Compound  Space group  System  Theory  Remark  Result
Y-Co-Ga compound Y4Co4Ga  C2/m, monoclinic  (001) surface, terminated by a half-occupied layer of Ga, with Co beneath  r2SCAN  -  surface energy σ 1.46 J m⁻²
Ag2Zr(SeO3)2F2  Cmce  S on F's site, site 8f at 0 0.09 0.12  r²SCAN with HSE06 band edges  further charges may be stable  ZPL of the conduction-band-to-defect transition (initial charge state 0) 2.18 eV; Franck-Condon shift dFC for capture of an electron by a center of charge 0 0.65 eV; average vibrational quantum for electron capture by a centre of charge 0 48 meV; lower bound on the Huang–Rhys factor S for electron capture in charge state 0 13.4; classical ΔEb for nonradiative electron capture at charge 0 0.91 eV; peak photon energy emitted if electron capture by the 0 charge state is radiative 1.53 eV